First-principles data

| crystal | space group | theory | computed Eg [eV] |
|---|---|---|---|
| Ba6HgSn3Ta2O18 | I4/m | DFT-HSE06 | 2.4 |
| tetragonal perovskite RbTaO3 | P4mm | DFT-r2SCAN | 2.6 |